Computed values

We ran LAK on r2SCAN+rVV10 geometries on 2H-MoTe$_2$:Br (P63/mmc, [Br] = 5.4×10²⁰ cm⁻³, 2.08% of Te sites) (bulk layered material, dopants in the neutral charge state, periodically repeated, pristine-host r2SCAN+rVV10 cell, Cs (m) point symmetry at the dopant site, without SOC) (remark: not checked against measurements; another form is close in energy, and other methods may prefer it) and found that its minority-spin VB edge shift (doped − undoped), lowest split level is -0.028 eV, its minority-spin spectral weight of the lowest level of the split valence band edge is 68 %, its doping-induced valence-band-edge shift ΔE$_v$ for the second-lowest split component (minority spin) is 0.022 eV and its spectral weight of the next-to-lowest minority-spin level formed by the splitting of the top of the valence band is 27 %.
We ran TASK on r2SCAN geometries on the F-43m phase of GaAs with Hg-for-Ga substitution at 6.25% of the Ga positions (doping level 1.4×10²¹ cm⁻³) (periodic dopants in the neutral charge state, lattice vectors of the r2SCAN-relaxed undoped host, spin-orbit effects omitted) (remark: not checked against measurements) and found that its ΔE on doping of the lowest split VBM level is -0.817 eV, its spectral weight in the lowest-energy level arising from valence band edge splitting is 10 %, its shift of the second-lowest VBM sublevel (doped − undoped) is 0.262 eV and its spectral weight w of the second-lowest-lying state split from the VB edge is 87 %.
When bulk AlN (P63mc) in which arsenic occupies 2.78% of the nitrogen positions (impurity density 1.3×10²¹ cm⁻³) (periodic dopants in the neutral charge state, lattice vectors of the r2SCAN-relaxed undoped host, spin-orbit effects omitted) is calculated with HSE06 on r2SCAN geometries (remark: not checked against measurements; the valence band edge is ill-defined), the ΔE on doping of the lowest split VBM level is -0.201 eV, the spectral weight in the lowest-energy level arising from valence band edge splitting is 76 %, the shift of the second-lowest VBM sublevel (doped − undoped) is 0.863 eV and the spectral weight w of the second-lowest-lying state split from the VB edge is 20 %.
When GaAs (F-43m) with F on 3.12% of the As sites (6.9×10²⁰ cm⁻³) (neutral dopants in a periodic supercell, undoped r2SCAN lattice parameters, C$_{2v}$ site symmetry, without SOC) is calculated with TASK on r2SCAN geometries (remark: not checked against measurements), the ΔE on doping of the lowest split VBM level is -0.134 eV, the spectral weight in the lowest-energy level arising from valence band edge splitting is 57 %, the shift of the second-lowest VBM sublevel (doped − undoped) is 0.017 eV and the spectral weight w of the second-lowest-lying state split from the VB edge is 30 %.
We ran TASK on r2SCAN geometries on Ce_Ga-doped α-Ga$_2$O$_3$ (R-3c) at 6.25% Ga-site occupancy (2.6×10^21 cm^-3) (periodic dopants in the neutral charge state, lattice vectors of the r2SCAN-relaxed undoped host, spin-orbit effects omitted) (remark: not checked against measurements; dopant states pin the Fermi level, so the carrier count is an estimate; the valence band edge is ill-defined) and found that its ΔE on doping, lowest split VBM level (majority spin) is -0.085 eV, its spectral weight of the lowest level of the split valence band edge (majority spin) is 46 %, its energy of the second-lowest majority-spin VBM-derived level relative to the undoped VBM is 0.004 eV and its host VBM character of the second-lowest VBM-derived majority-spin level is 32 %.
We ran r2SCAN on r2SCAN+rVV10 geometries on 2H-MoTe$_2$:N (P63/mmc, [N] = 5.4×10²⁰ cm⁻³, 2.08% of Te sites) (layered bulk, neutral dopants in a periodic supercell, undoped r2SCAN+rVV10 lattice parameters, without SOC) (remark: not checked against measurements; its carriers are neither clearly free nor bound; the valence band edge is ill-defined) and found that its minority-spin VB edge shift (doped − undoped), lowest split level is -0.269 eV, its minority-spin spectral weight of the lowest level of the split valence band edge is 41 %, its doping-induced valence-band-edge shift ΔE$_v$ for the second-lowest split component (minority spin) is 0.291 eV and its spectral weight of the next-to-lowest minority-spin level formed by the splitting of the top of the valence band is 51 %.
When tin-doped diamond (Fd-3m, 0.781% of C sites substituted, 1.4×10²¹ cm⁻³) (periodic dopants in the neutral charge state, lattice vectors of the r2SCAN-relaxed undoped host, spin-orbit effects omitted) is calculated with LAK on r2SCAN geometries (remark: not checked against measurements), the ΔE on doping of the lowest split VBM level is -0.547 eV, the spectral weight in the lowest-energy level arising from valence band edge splitting is 42 %, the shift of the second-lowest VBM sublevel (doped − undoped) is 0.471 eV and the spectral weight w of the second-lowest-lying state split from the VB edge is 55 %.
We ran DFT (r2SCAN) on crystalline silicon (Fd-3m) with 3.9×10²⁰ cm⁻³ of beryllium impurities occupying 0.781% of the lattice sites (periodic dopants in the neutral charge state, lattice vectors of the r2SCAN-relaxed undoped host, spin-orbit effects omitted) (remark: not checked against measurements) and found that its ΔE on doping of the lowest split VBM level is -0.401 eV, its spectral weight in the lowest-energy level arising from valence band edge splitting is 13 %, its shift of the second-lowest VBM sublevel (doped − undoped) is 0.144 eV and its spectral weight w of the second-lowest-lying state split from the VB edge is 87 %.